r2SCAN+rVV10 on rev-vdW-DF2 geometries predicts that an ordered monolayer of C6H6O (R-OH → RO* + H*, R = phenyl, H* on a surface anion) on uncoated beta-Ga₂O₃(010) (remark: not checked against measurements; the uncoated surface has a lower, rebuilt form; a small difference, which magnifies errors; at one density or more, includes a rearrangement of the surface) has a differential reaction energy per molecule from 1.46 to 2.91 molecules/nm² (negative = favorable) of -2.3 eV.
PBEsol + Landauer transport predicts that the [1-210] symmetric tilt grain boundary with boundary plane (10-16) in hcp Ti (remark: the same calculation in r2SCAN missed its lab check; its magnetic state is unsure) has a RA product of 2.17 fΩ m², an average electron reflection coefficient of 60.6 % and an area-normalized Landauer conductance of 0.2794 ×10¹⁵ S/m².